{"formula": "GaAl5Sb6", "sg": "R3", "case": "neutral Al vacancy (site 1 of 3), 48-atom cell", "xc": "HSE06", "remark": "doubtful: the k-mesh, or the interpolation on it, may be too coarse", "theoretical width of the largest electronic gap close to E_F [eV]": 0.999}
{"formula": "AlAs₄Ga₆Sb₃", "sg": "No. 1", "case": "neutral missing Ga atom (site 6 of 6), periodic cell with 28 atoms", "xc": "HSE06", "theoretical width of the largest electronic gap close to E_F [eV]": 0.514, "theoretical HOMO-LUMO energy gap ΔE_HL [eV]": 0.000}
{"formula": "Ag₂In₂S₆Si", "sg": "No. 9", "case": "neutral missing S atom (site 5 of 6), periodic cell with 44 atoms", "xc": "HSE06", "theoretical width of the largest electronic gap close to E_F [eV]": 2.437, "theoretical HOMO-LUMO energy gap ΔE_HL [eV]": 2.437, "measured": "undoped Ag2In2S6Si (Cc): optical gap 2.0 eV (single crystal, 300 K, at fixed absorption level 300 cm-1, optical transmission)"}
{"formula": "SeTe₆Zn₇", "sg": "No. 160", "case": "As-for-Te substitution (site 4 of 6), 1/18 substitution", "xc": "HSE06", "theoretical width of the largest electronic gap close to E_F [eV]": 1.542, "theoretical HOMO-LUMO energy gap ΔE_HL [eV]": 0.000}